DFT results

amorphous SiO₂ surface bearing 4.1 OH groups per nm², bis(tert-butylimido)bis(dimethylamido)molybdenum adsorbed on a full inhibitor layer of bis(dimethylamino)dimethylsilane (bound by SiMe2(NMe2)2 + H* → SiC4H12N* + C2H7N; 2.1 per nm²), 1.45 nm² of surface per supercell by optB88-vdW//r2SCAN+rVV10 (remark: not checked against measurements; one patch of a glass that a learned potential made; the slab has a lower form) => ΔE_ads for the molecularly adsorbed state (negative = stable) -1.14 eV